First-principles data

O4SiTi (No. 119) by rigid-ion Morse (force field) → formation energy referenced to the I41/amd phases of TiO2 and SiO2 53.87 meV per atom
O8SiTi3 (No. 21) by PW91 → formation energy referenced to the I41/amd phases of TiO2 and SiO2 27.04 meV per atom
O8Si3Ti (No. 21) by PW91 → formation energy referenced to the I41/amd phases of TiO2 and SiO2 49.24 meV per atom